First-principles data

According to PBE0-D3(BJ) on r2SCAN+rVV10 geometries, the reaction Ge-Se + HF → Ge-F + H-Se of one molecule with one Ge-Se bond in non-crystalline GeSe2 (scission of a representative 2.38 Å bond, with 4 Se around the attacked germanium and 2 Ge subtending 80° at the leaving selenium) (remark: barely checked against measurements; a learned potential made the glass; probably about 0.2 eV too low, to judge by coupled cluster on molecules) has a barrier height ΔE‡ relative to the infinitely separated molecule and glass of 1.10 eV and an activation energy relative to the molecule's lowest-energy state next to the bond of 1.39 eV.